Simulation summary

crystal  space group  system  method  result
Pd3 Sn1 Sr4  Pmm2, no. 25  -  GGA-PBEsol  density 5.729 g/cm³; mean distance to the nearest neighbour 2.928 Å; lattice constant a 4.341 Å; lattice constant b 4.658 Å; lattice constant c 11.30 Å; mean distance from the Pd site to its 2 nearest neighbours 2.738 Å
β-Al2TiO5  Cmcm  -1% uniaxial strain along [001]  MACE-MPA-0 (machine-learned potential)  volume 10.4 Å³ per atom